RPBE on r²SCAN+rVV10 geometries predicts that a shorted capacitor of polar (Pca21) Hf0.5Zr0.5O2 (001) between O-ended RuO2(100) electrodes (8 cation planes thick, ordered alloy, rutile RuO2 strained to fit the film, abrupt single-domain model, polarization counted from cubic fluorite, with 1 O removed for each outermost cation at its top interface) (remark: not checked against measurements; an electrode reconstructed; sensitive to spin) has a shift in the average of the top and bottom electron barriers on switching the polarization from down to up of 0.88 eV.
LDA on r²SCAN+rVV10 geometries predicts that ferroelectric t-PbZr0.5Ti0.5O3(001) (P4mm) between (001)-oriented nickel plates with no voltage across them (16 cation planes thick, ending in (Zr,Ti)O2 below and PbO above, ordered alloy, fcc Ni strained to fit the film, single domain) (remark: not checked against measurements; an interface reacted; carriers spilled into the film in r2SCAN+rVV10, so barriers and fields reflect a pinned band edge, not the interface) has a shift in the average of the top and bottom electron barriers on switching the polarization from down to up of 0.68 eV.